At the r2SCAN level, C49 HfGe$_2$ shows an α²F-weighted log-average phonon energy from r2SCAN of 16.3 meV and an electron–phonon coupling constant times mean square phonon energy in r2SCAN of 118 meV².